compound & space group & case & functional & calculated band gap [eV] \\
\hline
tetragonal Al1 W3 & P4/mmm, #123 & - & LDA & 0.00 \\
orthorhombic Ba1 O3 Si1 & P2_12_12_1, #19 & +2.4% biaxial strain in (001), no Poisson relaxation & HSE06 & 6.16 \\
Ag2CaSiSSe3 & Cm & - & M06 & 2.97 \\
Ru4Rh2NiAl7 & C2/m & at 3 GPa & HSE06 & 0.00 \\